With HSE06, we obtain for Li4Mg3In4Cl14 (Cmmm) a calculated band gap of 4.03 eV. With r2SCAN+rVV10, we obtain for CeCd(PO4)2 (I-4m2) a calculated band gap of 1.81 eV. Calculations on In3Pb (Pm-3m) with r2SCAN+rVV10 yield a calculated band gap of 0.00 eV. Calculations on NaSnN (P63mc) with HSE06 yield a calculated band gap of 1.70 eV. Calculations on TlAcSnCl6 (P3) with HSE06 yield a calculated band gap of 4.11 eV. Calculations on BiCuS2 (R-3m) with HSE06 yield a calculated band gap of 1.12 eV. Measurements on BiCuS2 (Pnma) find a band gap of 1.65 eV (approximate value). Calculations on Ti2BN (Cmcm) with r2SCAN yield a calculated band gap of 0.00 eV. Calculations on Sr2PH (R-3m) with DD-r2SCANH with spin-orbit coupling yield a calculated band gap of 2.51 eV.